Calculated properties

r²SCAN predicts that Mo4Si (space group Pnnm) has a net magnetic moment μ of 0.00 μ_B/atom.
r²SCAN+rVV10 gives Sr₂AuHg (space group Fm3̄m) a net magnetic moment μ of 0.00 μ_B/atom.
r²SCAN gives WNF (space group P6̄2m) a net magnetic moment μ of 0.00 μ_B/atom.
r²SCAN predicts that Ti₄Mn₄N (space group Pmna) has a net magnetic moment μ of 0.08 μ_B/atom.